With Boltzmann equation in r2SCAN+U, we obtain for Na2Cu5Si4O14 in P-1 (remark: without scattering by spins) a ratio of the best direction's lattice thermal conductivity to the worst's at 300 K by the Boltzmann equation in r2SCAN+U of 3.90, a lattice thermal conductivity in its worst direction at 300 K by the Boltzmann equation in r2SCAN+U of 1.87 W/(m K) and a mean lattice thermal conductivity in r2SCAN+U at 300 K of 5.30 W/(m K).
With Boltzmann equation in r2SCAN+U, we obtain for triclinic Fe8O9 in P-1 (remark: without scattering by spins) a ratio of the best direction's lattice thermal conductivity to the worst's at 300 K by the Boltzmann equation in r2SCAN+U of 1.17, a lattice thermal conductivity in r2SCAN+U at 300 K in the worst direction of 3.77 W/(m K) and a mean lattice thermal conductivity at 300 K by the Boltzmann equation in r2SCAN+U of 4.10 W/(m K).
Calculations on triclinic LaBi3Ni4O12 in P1 with Boltzmann equation in r2SCAN+U (remark: without scattering by spins) yield a ratio of the best direction's lattice thermal conductivity to the worst's at 300 K by the Boltzmann equation in r2SCAN+U of 1.30, a lattice thermal conductivity in r2SCAN+U at 300 K in the worst direction of 1.77 W/(m K) and a mean lattice thermal conductivity at 300 K by the Boltzmann equation in r2SCAN+U of 2.00 W/(m K).
With Boltzmann equation in r2SCAN+U, we obtain for MnSb2O4 in P42/mbc (remark: without scattering by spins) a ratio of the best direction's lattice thermal conductivity to the worst's at 300 K by the Boltzmann equation in r2SCAN+U of 1.40, a lattice thermal conductivity in its worst direction at 300 K by the Boltzmann equation in r2SCAN+U of 2.44 W/(m K) and a mean lattice thermal conductivity in r2SCAN+U at 300 K of 2.80 W/(m K).
With Boltzmann equation in r2SCAN+U, we obtain for tetragonal Li5Ni2O2F5 in I4/mmm (remark: without scattering by spins) a ratio of the best direction's lattice thermal conductivity to the worst's at 300 K by the Boltzmann equation in r2SCAN+U of 1.33, a lattice thermal conductivity in its worst direction at 300 K by the Boltzmann equation in r2SCAN+U of 6.02 W/(m K) and a mean lattice thermal conductivity in r2SCAN+U at 300 K of 7.36 W/(m K).
Calculations on monoclinic Sr2Cu(AsO4)2 in C2/m with Boltzmann equation in r2SCAN+U (remark: without scattering by spins) yield a ratio of the best direction's lattice thermal conductivity to the worst's at 300 K by the Boltzmann equation in r2SCAN+U of 1.24, a lattice thermal conductivity in its worst direction at 300 K by the Boltzmann equation in r2SCAN+U of 1.53 W/(m K) and a mean lattice thermal conductivity in r2SCAN+U at 300 K of 1.75 W/(m K).
Calculations on orthorhombic Ti2VO4 in Fdd2 with Boltzmann equation in r2SCAN+U (remark: without scattering by spins) yield a ratio of the best direction's lattice thermal conductivity to the worst's at 300 K by the Boltzmann equation in r2SCAN+U of 1.53, a lattice thermal conductivity in its worst direction at 300 K by the Boltzmann equation in r2SCAN+U of 8.40 W/(m K), a mean lattice thermal conductivity at 300 K by the Boltzmann equation in r2SCAN+U of 10.29 W/(m K) and a mean lattice thermal conductivity in r2SCAN+U at 300 K in grains of 50 nm of 5.5 W/(m K).
Calculations on monoclinic NiV2O6 (nickel(II) metavanadate) in C2/c with Boltzmann equation in r2SCAN+U (remark: without scattering by spins) yield a ratio of the best direction's lattice thermal conductivity to the worst's at 300 K by the Boltzmann equation in r2SCAN+U of 1.78, a lattice thermal conductivity in its worst direction at 300 K by the Boltzmann equation in r2SCAN+U of 2.38 W/(m K) and a mean lattice thermal conductivity in r2SCAN+U at 300 K of 3.10 W/(m K).